Computed values

w-aluminum nitride, Al-site Pt (Pt_Al), charge +1, spin 1, about C3v symmetry, nucleus: Al with 4 N at 1.88 to 1.90 Å, 5.39 Å from the atom with the most spin, mean of 3 alike | r2SCAN on HSE06 geometries (remark: the isotropic part lacks core polarization) | a_iso(²⁷Al): -0.39 MHz | b(²⁷Al) = (A_∥ − A_iso)/2: 0.17 MHz
α-Al2O3 (space group R-3c), C on O's site next to C on O's site, charge -1, spin 1/2, about C1 symmetry, nucleus: Al with 5 O at 1.85 to 2.05 Å and 1 C at 1.94 Å, 1.94 Å from the atom with the most spin | r2SCAN on HSE06 geometries (remark: the isotropic part lacks core polarization) | a_iso(²⁷Al): -24.5 MHz | b(²⁷Al) = (A_∥ − A_iso)/2: 1.87 MHz